* N vacancy near the interface of Si3N4 on the polar faces of Al0.25Ga0.75N, 1.4 Å into the amorphous Si3N4 from interface 2, the N face, (000-1), of Al0.25Ga0.75N against Si3N4, total charge +1, reaction: the N vacancy + H2 → 2 H on its cations: HSE06 + transition-state theory with a kT/h prefactor (remark: one path at one site in one model; the bonds that change differ from those named; the reactants have a lower arrangement; not checked against measurements) log10 of the ZPE-corrected forward rate constant in s⁻¹ at 125 °C 3.1, log10 of the ZPE-corrected forward rate constant in s⁻¹ at 400 °C 7.4
* threefold-coordinated Ga atom with one dangling bond and three N neighbours, near the interface between SiO2 and the polar faces of GaN, 0.7 Å into the GaN from interface 1, the Ga face, (0001), of GaN against SiO2, total charge 0, reaction: among the atoms of Ga-F + H2O, a step that breaks Ga-O, Ga-F and O-H and forms Ga-O, Ga-O and F-H: r²SCAN+rVV10 + transition-state theory with a kT/h prefactor (remark: one path at one site in one model; a more direct path may be much lower; an end point may not be fully relaxed; may include a change elsewhere in the stack; not checked against measurements) log10 of the ZPE-corrected forward rate constant in s⁻¹ at 125 °C -4.0, log10 of the ZPE-corrected forward rate constant in s⁻¹ at 400 °C 3.1